Ta₃NbRu₁₂ [Im3̄m] / DFT-HSE06 / calculated energy band gap: 0.00 eV
RbHgGaF₆ [P312], neutral native fluorine interstitial, supercell size: 27 atoms / r2SCAN+D3(BJ) / net spin magnetisation per cell: 1 Bohr magnetons / maximum site-projected spin moment: 0.304 Bohr magnetons
Te₂As₂S [R3̄m] / HSE12s (remark: doubtful) / directional harmonic mean hole mass ⟨1/mh*⟩⁻¹: 0.294 mₑ
Ru₂IrCo [P6̄m2], nickel on the iridium site, 12.5% Ni doping / DFT-HSE06 (remark: doubtful: the cells may be in different spin or electronic states, so their differences needn't come from the stated change) / near-Fermi-level density of states (DOS, window half-width ≈ 0.4 eV): 0.635 states/eV per atom / spin polarization near the Fermi level: -8.19 % / net spin magnetisation per cell: 25.41 Bohr magnetons / maximum site-projected spin moment: 2.368 Bohr magnetons
BaCaCdPBi [Cmc21] / DFT-r2SCAN / CBM effective mass: 0.35 mₑ
UCu2P2 [P-3m1], (11-20) surface, 7.7 Å film / DFT-PBEsol / mean nearest-neighbour distance: 2.361 Å / film thickness (nucleus to nucleus): 5.897 Å / shortest interatomic distance d_min: 2.246 Å
LaPdGaAl(112̄0) [R3m], slab thickness = 4.2 Å / BLYP / work function: 3.09 eV
HfTaGe(001) [P4/nmm], slab thickness = 22.2 Å / optB88-vdW (remark: doubtful: it includes the strain energy of another functional's geometry) / surface formation energy: 2.30 J/m^2